Calculations on a bilayer of α-In2Se3-type Ga2Te3 (fourfold side up) on α-In2Se3-type Ga2Te3 (fourfold side down) midway between AbBcA BaCcB and AbBcA CbAaC stacking (sites lettered from the bottom, anions in capitals) with r²SCAN+rVV10 (remark: not checked against measurements; a layer's own planes slip at some shifts, so it may keep its form only by symmetry) yield an E_tot − E_tot(AbBcA BaCcB stacking) of 19.92 meV per unit cell and a vertical distance between the nearest atomic planes of adjacent layers of 3.498 Å.